Calculated properties

When Al$_{2}$Mo$_{3}$O$_{12}$ (Pbcn) is calculated with HSE06 hybrid DFT, the formation energy from the elements is -2.3 eV per atom.
We ran r2SCAN meta-GGA on RbAg$_{2}$Se$_{2}$ (P$\bar{3}$m1) and found that its net spin moment is 0.0 μB/atom.
When the (10-10) surface of BAsO3 (P-3) is calculated with r²SCAN+rVV10, the surface energy σ is 0.1 J m⁻².
When the point defect $\mathrm{H_{i}}$ in Ce$_{6}$Pd$_{16}$Al$_{7}$ (Fm$\bar{3}$m) is calculated with r2SCAN meta-GGA, the binding energy E$_{b}$ of one inserted H atom is 1.25 eV, the relaxation volume Ω$_{rel}$ of an interstitial hydrogen atom is 2.6 Å³ and the net spin moment change of the simulation cell after inserting one hydrogen atom is 0.00 μB.